Calculated properties

HSE06 gives gallium substituting for boron in In3BN4 [P63mc] (16.7% Ga) a cell parameter a of 6.609 Å, a unit-cell edge length c of 5.371 Å, an average bond length at the dopant site (4 nearest neighbors) of 1.936 Å and a change in average atomic volume of 2.459 %.
PBEsol gives FeIrPt6 [I4/mmm] a second-order elastic constant C13 of 220.8 GPa, a second-order elastic constant C33 of 391.9 GPa, a second-order elastic constant C44 of 119.6 GPa, a maximum local spin moment of 3.192 Bohr magnetons, a polycrystalline Poisson's ratio ν (Hill average) of 0.330 and a longitudinal wave speed c_L in a polycrystal of 4.595 km s⁻¹.